First-principles data

r²SCAN shifted to the HSE06 gap gives MoN4Rb2Ti in I-4, no. 82 a refractive index at long wavelengths of 2.53, an electronic permittivity of 6.41, a refractive index at 589 nm of 2.90, a birefringence at long wavelengths of 0.003, a birefringence at 589 nm of 0.020 and an onset of direct absorption at 1 per μm of 2.47 eV.

r²SCAN+rVV10 gives C4H12AgNS5 in Cc, no. 9 a bulk modulus of 12 GPa.

r2SCAN predicts that AcGeO6Ru in P-31c, no. 163 has a sizes of spin moments (with spin-orbit coupling, Ru) of 1.57 μB.

r2SCAN gives CaIrSn in P-62m, no. 189 an electrons per atom (filled shells, Ir 5d) of 8.5, a band centre from the Fermi level (filled shells, Ir 5d) of -2.13 eV, an electrons per atom (filled shells, Sn 5s) of 1.5, a band centre from the Fermi level (filled shells, Sn 5s) of -7.67 eV, an electrons per atom (filled shells, Sn 5p) of 2.9 and a band centre from the Fermi level (filled shells, Sn 5p) of -3.15 eV.

r2SCAN gives GdCuSnSe3 in Cmcm a mean Bader basin volume (Gd) of 17.1 Å³, a mean Bader basin volume (Cu) of 14.2 Å³, a mean Bader basin volume (Sn) of 23.8 Å³ and a mean Bader basin volume (Se) of 29.9 Å³.

r²SCAN+U gives Fe2O4Pa in C2/m, no. 12 a sizes of spin moments (with spin-orbit coupling, Fe) of 3.14 μB and a net spin moment (with spin-orbit coupling) of 7.01 μB per formula unit.

r2SCAN gives BiRhO3 in Pnma a shear modulus of 67.7 GPa, a Young's modulus of 182 GPa, a Poisson ratio of 0.34, a density of 9.82 g/cm³, a hydrostatic bulk modulus of 192 GPa and a universal anisotropy index of 0.53.

r2SCAN gives PtRhTiZn in F-43m, no. 216 an interband ε2 (3 eV) of 23 and an interband ε2 (5 eV) of 9.3.

r2SCAN predicts that CuY2Zr in P4/mmm, no. 123 has a plasma frequency of 3.44 eV, a rms Fermi velocity of 3.56 ×10⁵ m/s, a resistivity times mean free path of 15.6 ×10⁻¹⁶ Ω m², a lowest plasma frequency of 3.21 eV, a highest plasma frequency of 3.55 eV and a resistivity times mean free path along best axis of 14.3 ×10⁻¹⁶ Ω m².

r²SCAN+rVV10 gives SrC4O4·3H2O in P-1 a mean electron mass of 3.60 electron masses.

r2SCAN gives Y6OsO12 in R-3 a nearest neighbours (Os–O) of 1.94 Å and a nearest neighbours (Y–O) of 2.19 Å.

HSE06 predicts that F8K2PbRb in P2/m, no. 10 has a sizes of the largest moments within atomic spheres (F) of 0.48 μB.